Computed values

formula & symmetry & theory & volume [Å³/atom] \\
\hline
Cu$_2$AsF & P2$_1$ & r²SCAN+rVV10 & 13.8 \\
CuAlBPN$_4$ & I-4 & DFT-r2SCAN & 8.6 \\
lithium borocarbide & I4$_1$md & DFT-r2SCAN & 6.8 \\
MnSi$_2$P$_4$ & Cm & DFT-PBEsol & 15.3 \\
Ge2TaSe4 & P1 & r²SCAN+rVV10 & 22.8 \\
NdTiTe$_3$ & P2$_1$/m & r²SCAN+rVV10 & 29.1 \\
CaInO(AsO$_4$) & P2$_1$/c & r²SCAN+U+rVV10 & 12.7 \\
Tc$_7$SiO$_{24}$ & R-3 & DFT-r2SCAN & 11.8 \\
Sr$_3$ScInSb$_4$ & Cm & DFT-r2SCAN & 34.9 \\
InTiN$_2$ & P3 & DFT-r2SCAN & 13.0 \\
Cu$_3$SiO$_5$ & Pc & DFT-r2SCAN & 11.7 \\
Ni3BBrO8 & R-3m & r²SCAN+U & 11.7 \\
CuIn2GeO6 & Amm2 & DFT-r2SCAN & 11.5 \\
Sc$_3$MgPtP$_5$ & P3m1 & r²SCAN+rVV10 & 18.3 \\
Zr$_2$VBi & I4/mcm & DFT-r2SCAN & 21.8 \\
Mg$_2$Be$_3$CN$_2$ & P6$_3$/mmc & DFT-r2SCAN & 8.3 \\